tetragonal CsVF4 (space group P4/mmm, no. 123) was studied in HSE, where its computed band gap equals 3.34 eV.
rhombohedral ScCrO3 (space group R3c, no. 161) was studied in r²SCAN+rVV10, where its computed band gap equals 2.67 eV.
tetragonal LaAuAs2 (space group P4/nmm, no. 129) was studied in r²SCAN, where its computed band gap equals 0.00 eV.
Within HSE, Ba2ZnReO6 (space group Fm-3m) is found to have a computed band gap of 1.35 eV.
Within HSE, trigonal Cs2ThI3Cl3 (space group P31m, no. 157) is found to have a computed band gap of 4.84 eV.
rhombohedral LuGaO3 (space group R-3, no. 148) was studied in HSE, where its computed band gap equals 5.59 eV.
Within HSEsol, monoclinic PtSi2P2 (space group P2_1/c, no. 14) is found to have a computed band gap of 0.00 eV.
Tl3Bi2O4Br3 (space group P4/mmm) was studied in r²SCANh, where its computed band gap equals 2.52 eV.